First-principles data

formula & space group & method & remark & energy of mixing from LuBO3 and GaBO3 in the R-3c structure [meV/atom] \\
\hline
GaLuB2O6 & R-3 & HSE06 & doubtful: it includes the strain energy of another functional's geometry & -2.394 \\